| Compound | Symmetry | Case | Method | Result |
|---|---|---|---|---|
| RbNa$_2$TaSe$_4$ | I$\bar{4}$2m | As$_{Se}$ center, 1 of 16 replaced | PBEsol | substitutional energy 2.4 eV |
| Sc$_2$RhGa$_8$ | P4/mmm | neutral V$_{Sc}$ center, 33-atom simulation cell, with respect to the elemental phases | PET-OMAD-S (machine-learned potential) | E$_f$ 2.5 eV |
| KGaPH | P3m1 | As substituting for P, 11.1% As | r2SCAN+D3(BJ)-ATM | calculated maximum gap around the Fermi energy 2.307 eV; calculated gap between the highest occupied and lowest unoccupied levels 2.307 eV |
| Pd$_2$Te$_3$(10$\bar{1}$0) surface | R$\bar{3}$ | 8.1 Å thick film | PBEsol | surface energy per unit area 0.6 J/m^2 |